r2SCAN + T-matrix and Boltzmann transport gives a substitutional Ti atom in cubic diamond (C) (charge state q = 0) (remark: this method missed its lab check; rough, as it's largely extrapolated to long waves) a lattice thermal conductivity κ$_{L}$ (300 K, 1e21 defects/cm³) of 186 W/(m K).
PBEsol (partly with r2SCAN force constants) + T-matrix and Boltzmann transport gives a Sr-on-Al substitution in alpha-Al$_{2}$O$_{3}$ in R$\bar{3}$c (q = -1, Sr relaxed off-site, no electron–phonon scattering, defect density 1e20 cm⁻³, isotropic average) (remark: the same calculation in r2SCAN missed its lab check on dopants that give free carriers; the defect's scattering is probably a little low) a phonon thermal conductivity at 300 K with mean free paths limited to 20 nm by boundary scattering of 10.1 W/(m K), a phonon thermal conductivity at 300 K with mean free paths limited to 100 nm by boundary scattering of 15.3 W/(m K) and a phonon thermal conductivity at 300 K with mean free paths limited to 1000 nm by boundary scattering of 21.6 W/(m K).
PBEsol (partly with r2SCAN force constants) + T-matrix and Boltzmann transport predicts that a Pb-on-Si substitution in 3C-SiC (uncharged defects, concentration 1×10^20 cm^-3) (remark: the same calculation in r2SCAN missed its lab check; from a small supercell, whose images affect the defect strongly) has a lattice thermal conductivity at 300 K with defect scattering from the mass difference only of 159 W/(m K) and a phonon thermal conductivity at 300 K with defect-induced force-constant changes but no mass difference of 343 W/(m K).
HSE06 (partly with r2SCAN force constants) + T-matrix and Boltzmann transport gives a Hf-on-Zn substitution in ZnInGaO$_{4}$ (zinc indium gallium oxide) in R3m (ordered structure, charge state +2, phonon-carrier scattering neglected, defect concentration 1×10²⁰ cm⁻³, directionally averaged) (remark: the same calculation in r2SCAN missed its lab check on dopants that give free carriers; the defect's scattering is probably a little low; the real, disordered material conducts heat much less well) a phonon thermal conductivity at 300 K with defect-induced force-constant changes but no mass difference of 22.9 W/(m K).
PBEsol (partly with r2SCAN force constants) + T-matrix and Boltzmann transport gives a F-on-P substitution in zincblende InP (charge state +2, off-center F, free-carrier scattering neglected, defect concentration 1×10²⁰ cm⁻³) (remark: the same calculation in r2SCAN missed its lab check on dopants that give free carriers; rough, as an atom is too loosely held to be harmonic) a lattice thermal conductivity at 300 K with defect scattering from the mass difference only of 49.9 W/(m K).
r2SCAN + T-matrix and Boltzmann transport predicts that a P-on-Ga substitution in wurtzite GaN in P6$_{3}$mc (+2 charge state, 1 × 10²⁰ defects per cm³, excluding scattering by free carriers, isotropic average) (remark: this method missed its lab check on dopants that give free carriers; the defect's scattering is probably a little low) has a phonon thermal conductivity at 300 K with mean free paths limited to 20 nm by boundary scattering of 16.3 W/(m K), a phonon thermal conductivity at 300 K with mean free paths limited to 100 nm by boundary scattering of 37.0 W/(m K) and a phonon thermal conductivity at 300 K with mean free paths limited to 1000 nm by boundary scattering of 78.8 W/(m K).
r2SCAN + T-matrix and Boltzmann transport gives Li at an interstitial site in beta-Ga$_{2}$O$_{3}$ in C2/m (charge state +1, free-carrier scattering neglected, defect concentration 1×10²⁰ cm⁻³, lattice parameters b < c < a) (remark: this method missed its lab check on dopants that give free carriers; the defect's scattering is probably a little low) an a-axis phonon thermal conductivity at 300 K of 12.6 W/(m K), a b-axis lattice thermal conductivity κ$_{lat}$ at 300 K of 19.9 W/(m K) and a phonon thermal conductivity normal to the (001) plane at 300 K of 16.3 W/(m K).
HSE06 (partly with r2SCAN force constants) + T-matrix and Boltzmann transport predicts that an As-on-Ga substitution in cubic GaP (q = +2, without phonon-carrier scattering) (remark: the same calculation in r2SCAN missed its lab check on dopants that give free carriers; the defect's scattering is probably a little low) has a lattice thermal conductivity κ$_{L}$ (300 K, 1e17 defects/cm³) of 114 W/(m K), a κ$_{L}$ at 300 K with 1 × 10¹⁸ defects/cm³ of 113 W/(m K), a lattice thermal conductivity (LTC) with 1 × 10^19 defects/cm^3 at T = 300 K of 110 W/(m K), a 300 K lattice thermal conductivity at a defect density of 1E20 cm-3 of 87.1 W/(m K) and a lattice thermal conductivity κ$_{L}$ (300 K, 1e21 defects/cm³) of 44.3 W/(m K).
r2SCAN + T-matrix and Boltzmann transport predicts that a Co-on-Al substitution in wurtzite AlN (charge q = 0, 2S = 4, n$_{def}$ = 1×10²⁰ cm⁻³, direction-averaged) (remark: this method missed its lab check; leaves out scattering by the defect's spin or reorientation) has a lattice thermal conductivity at 300 K with defect scattering from the mass difference only of 219 W/(m K) and a phonon thermal conductivity at 300 K with defect-induced force-constant changes but no mass difference of 252 W/(m K).
r2SCAN + T-matrix and Boltzmann transport predicts that an In-on-Ge substitution in zincblende GeSi (ordered structure, -1 charge state, defect concentration 1×10²⁰ cm⁻³, electron-phonon scattering neglected) (remark: this method missed its lab check on dopants that give free carriers; the real, disordered material conducts heat much less well) has a phonon thermal conductivity at 300 K with mean free paths limited to 20 nm by boundary scattering of 8.18 W/(m K), a phonon thermal conductivity at 300 K with mean free paths limited to 100 nm by boundary scattering of 17.4 W/(m K) and a phonon thermal conductivity at 300 K with mean free paths limited to 1000 nm by boundary scattering of 33.5 W/(m K).
HSE06 (partly with r2SCAN force constants) + T-matrix and Boltzmann transport predicts that Fe at an interstitial site in diamond cubic Si in Fd$\bar{3}$m (1×10^20 uncharged defects per cm³, each with 2 unpaired electrons) (remark: the same calculation in r2SCAN missed its lab check; leaves out scattering by the defect's spin or reorientation; from a small supercell, whose images affect the defect strongly) has a κ$_{lat}$ at 300 K with defect-induced IFC changes alone (defect mass set to zero) of 147 W/(m K).
r2SCAN + T-matrix and Boltzmann transport predicts that a F-on-O substitution in periclase (MgO) (charge state +1, free-carrier scattering neglected, defect concentration 1 × 10²⁰ cm⁻³) (remark: this method missed its lab check on dopants that give free carriers; the defect's scattering is probably a little low) has a phonon thermal conductivity at 300 K with mean free paths limited to 20 nm by boundary scattering of 18.3 W/(m K), a phonon thermal conductivity at 300 K with mean free paths limited to 100 nm by boundary scattering of 29.8 W/(m K) and a phonon thermal conductivity at 300 K with mean free paths limited to 1000 nm by boundary scattering of 40.6 W/(m K).